PBE0-D3(BJ)/SMD//B3LYP-D4 predicts that the aqueous cleavage of the Ge-Ge bond of Ge(SiH3)2(OH)-GeH3 (a cluster model of SiGe) by water (3 further explicit waters, in pure water, associative path) (remark: this method missed its lab check; in ωB97M-V/SMD it lies below a neighboring minimum, so is no barrier from that side) has a ΔG at 25 °C from the separated reactants to the first transition state (Ge–O bond formation with hydrogen transfer) of 121.4 kJ/mol, a Gibbs free energy of TS3 (H transfer) relative to the separated reactants at 25 °C of 129.7 kJ/mol and a ΔG_TS4 relative to the sum of the isolated reactants (H transfer, T = 25 °C) of 127.1 kJ/mol.
RPBE predicts that CaPt2Ge2 in P4/nmm (remark: not checked against measurements; the lattice has imaginary phonons at 295 K in one or more functionals) has a G/A (ballistic) across (001) of 0.196 ×10¹⁵ S/m², a G/A (ballistic) across (100) of 0.686 ×10¹⁵ S/m², a G/A (ballistic) across (110) of 0.669 ×10¹⁵ S/m², a G/A (ballistic) across (101) of 0.640 ×10¹⁵ S/m², a G/A (ballistic) across (111) of 0.646 ×10¹⁵ S/m² and a ⟨G/A⟩ in the ballistic limit, averaged over all plane normals of 0.555 ×10¹⁵ S/m².
r2SCAN predicts that an O atom (bonded to 3 In and 1 Zn; 3.05 Å from the defect) at interstitial H (charge +1; as a hydroxyl; nearest metals In at 2.6 Å, In at 2.7 Å, Zn at 2.8 Å, Zn at 3.0 Å and In at 3.1 Å) in a-InGaZnO4 at a low density of 5.53 g/cm³ (remark: such values missed their lab check; a learned potential made the glass) has a NQCC C_Q for ¹⁷O of -2.04 MHz and an electric-field-gradient (EFG) asymmetry η of 0.34.
r2SCAN predicts that an O atom (neighbours Zn at 1.93 Å (which has 4 O), Zn at 1.96 Å (4 O), Zn at 1.98 Å (3 O), Zn at 2.01 Å (4 O); 2.6 Å from the defect) at an O vacancy holding one H (charge +1; as H on metal; the missing O was bonded to 1 In and 3 Zn; nearest metals Zn at 1.7 Å, Zn at 1.9 Å, In at 2.2 Å, Zn at 2.5 Å and Ga at 3.6 Å) in amorphous oxide with a metal composition of In:Ga:Zn = 1:1:4 (remark: such values missed their lab check; a learned potential made the glass) has a NQCC C_Q for ¹⁷O of 1.67 MHz and an electric-field-gradient (EFG) asymmetry η of 0.23.
r2SCAN gives an In atom (with a share of the trapped electrons; neighbours O at 2.13, 2.14 and 2.19 Å; nearest metal In at 3.00 Å; 2.39 Å from the defect) at interstitial H (charge -1; as a hydroxyl; nearest metals In at 2.4 Å, In at 2.5 Å, In at 2.6 Å, In at 2.7 Å and In at 2.9 Å) in amorphous oxide with a metal composition of In:Ga:Zn = 10:1:1 (remark: such values missed their lab check, which had only other elements; a learned potential made the glass; the structure isn't a minimum in HSE06; it may ionize in a larger cell; metals trap two of the electrons, and in HSE06 such forms are almost never as stable as charge +1; includes a lasting rearrangement of the glass; the sign means little, as η is near 1) a ¹¹⁵In nuclear quadrupole coupling constant (C_Q) of 278 MHz and an electric-field-gradient (EFG) asymmetry η of 0.90.
RPBE on r²SCAN geometries predicts that Mo_Ti in TiSi2 in Fddd (remark: not checked against measurements) has an E_sol(Mo), μ_Mo = E_bulk(Mo), μ_Ti = E_bulk(Ti) of 0.12 eV.
HSE06 gives Sc3P in Pnma (r2SCAN structure, axes c < a < b) a G/A (ballistic) across (111) of 0.0933 ×10¹⁵ S/m².
HSE06 gives C_i in beta-Si3N4 in P63/m (charge +3, spin 1/2, about Cs symmetry, nucleus: N with 3 Si at 1.72 to 1.75 Å, 2.61 Å from the atom with the most spin) a smallest-magnitude principal value of the ¹⁴N hyperfine tensor of 3.02 MHz, a principal component of A(¹⁴N) with the second-largest magnitude of 3.06 MHz, a principal ¹⁴N hyperfine coupling constant of largest magnitude of 6.48 MHz and a core-polarization correction to the ¹⁴N Fermi-contact hyperfine coupling of -0.74 MHz.